CsP<sub>2</sub> (space group Cmcm) was studied in r²SCAN+rVV10, where its ω<sub>p</sub>,max/ω<sub>p</sub>,mid equals 3.1.

AuZrTe<sub>5</sub> (space group Cmcm) was studied in r²SCAN+rVV10, where its ω<sub>p</sub>,max/ω<sub>p</sub>,mid equals 1.9.

Within r²SCAN+rVV10, KMo<sub>4</sub>S<sub>8</sub> (space group P-1) is found to have an ω<sub>p</sub>,max/ω<sub>p</sub>,mid of 5.2.

Y<sub>6</sub>C<sub>3</sub>I<sub>7</sub> (space group Cm) was studied in PBE, where its ω<sub>p</sub>,max/ω<sub>p</sub>,mid equals 6.5.